PBEsol on HSE06 geometries gives the Ti_Hf–Liᵢ center in monoclinic HfO₂ (charge 0, spin 1/2, about C1 symmetry, nucleus: Hf with 7 O at 2.06 to 2.26 Å, 3.39 Å from the atom with the most spin) (remark: hardly checked against measurements for such a metal; the isotropic part lacks core polarization) an isotropic component of the ¹⁷⁷Hf hyperfine tensor of 8.83 MHz and a ¹⁷⁷Hf anisotropic hyperfine parameter b (A∥ = a + 2b) of 0.30 MHz.